First-principles data

(100) KCa(NH2)3 surface in P21/c, #14, top layer half a plane of H, then half a plane of H and N, from the bulk band edges; r²SCAN; ionization energy 3.85 eV